Calculated properties

Q: What does r2SCAN+D3(BJ) give for neutral Ag on the Al site (next to 6 Al and 6 Cu) in rhombohedral Ag2Cu3Al2 intermetallic (space group R3m, No. 160) (28-atom cell)?
A: The density of states within about 0.4 eV of the Fermi level is 0.276 states/eV per atom.

Q: What does PBEsol give for AuSnBi (space group F-43m)?
A: The density of states within about 0.4 eV of the Fermi level is 0.388 states/eV per atom.